formula & system & method & remark & rms width of the whole ESR spectrum from In, Ga and H hyperfine coupling [mT] & second-moment width √M$_{2}$ of the full In, Ga and H ESR hyperfine envelope omitting the nucleus with the largest share of M$_{2}$ [mT] & spin participation number divided by the number of atoms in the cell (N ≈ 170) \\
\hline
am-InGaZnO$_{4}$ & O vacancy holding one H (charge 0; as H on metal; the missing O was bonded to 3 In and 1 Zn; nearest metals Zn at 1.8 Å, In at 2.2 Å, In at 2.4 Å, In at 2.6 Å and Zn at 3.0 Å) & HSE06 on r²SCAN geometries & not checked against measurements; a learned potential made the glass; it may ionize in a larger cell; this form is never the stable one in HSE06 & 109.4 & 22.0 & 0.029 \\